At the r2SCAN + spin-orbit coupling + Boltzmann transport with a constant mean free path level, SrAg5 [P6/mmm] (r2SCAN structure) (remark: the same calculation in r2SCAN missed its lab check) shows an apparent carrier conc. n_Hall at 295 K (from magnitude of avg. R_H) of 3.00 ×10²² cm⁻³ and a ratio of Hall mobility to mean free path (in nm) at 295 K of 1.74 cm² V⁻¹ s⁻¹.